Computed values

rhombohedral TiNBr [R-3m, #166], uniaxially strained by -3% along [11-20] by rVV10 => energy relative to the unstrained cell 6.257 meV/atom, uniaxial stress, positive in tension -4.106 GPa
orthorhombic Ag2S [P212121, #19] by DFT-r2SCAN => density 7.503 g/cm³, mean distance to the nearest neighbour 2.573 Å, lattice constant a 4.333 Å, lattice constant b 6.916 Å, lattice constant c 7.321 Å, mean distance from the S site to its 6 nearest neighbours 2.663 Å [experiment: Ag2S (acanthite, P21/c): density = 7.24 g/cm³ (X-ray density)]